DFT results

With hybrid DFT (HSE06), we obtain for Zn₂PdBa (R3̄m, #166) a lowest optical phonon at the zone centre (negative if imaginary) of 46.79 cm⁻¹.
With PET-OMAD-S (machine-learned potential), we obtain for RhGe₂ (Fm3̄m, #225) a longitudinal speed of sound in a polycrystal of 4.434 km/s, a transverse speed of sound in a polycrystal of 1.564 km/s and an elastic Debye temperature of 206.6 K.
Calculations on In₂Ba₃O₅Se (P4/mmm, #123) with LAK (remark: doubtful: it includes the strain energy of another functional's geometry) yield an energy of formation of -2.40 eV per atom.
Calculations on Ni6SiAs (P4/mmm) with TM yield an energy of formation of -0.40 eV per atom.
With OFR2, we obtain for TaTi₂ZrN₄ (P2/m, #10) (remark: doubtful: it includes the strain energy of another functional's geometry) an energy of formation of -1.74 eV per atom.
Calculations on AgIn2AsSe2 (I-4m2) with DFT (PBEsol) (remark: doubtful) yield a lattice thermal conductivity along the c axis at 300 K of 1.278 W/(m K).
With rev-vdW-DF2, we obtain for Ni₂PdMoGe₂ (P4mm, #99) (-0.5% uniaxial strain along [001]) a density of states within about 0.2 eV of the Fermi level of 0.836 states/eV per atom.
With DFT (PBEsol), we obtain for CaAl₂SiSn (P3m1, #156) a volume of 23.0 Å³ per atom.
With hybrid DFT (HSE06), we obtain for In₂Ag₂TeS₃ (C2, #5) (on the lattice of Ag2Ga2TeS3) a theoretical band gap of 1.51 eV.
With DFT (r2SCAN), we obtain for Al₂Ag₂La (I4/mmm, #139) (at 1.5 GPa) a lowest optical phonon at the zone centre (negative if imaginary) of 65.31 cm⁻¹.
Calculations on Ti₃HfGe₂ (I4mm, #107) with hybrid DFT (HSE06) yield a volume of 16.9 Å³ per atom.
Calculations on RuMnW₂ (Fm3̄m, #225) with WC yield a density of states within about 0.2 eV of the Fermi level of 1.392 states/eV per atom, a spin polarisation near the Fermi level of 39.85 % and a largest spin moment on one atom of 1.438 μB.